AgBiCrMoO8 [I-4] was studied in PBEsol, where its energy of mixing ΔE_mix (reference states: AgBiCr2O8 and AgBiMo2O8, both in space group I-4) equals -2.315 meV per atom.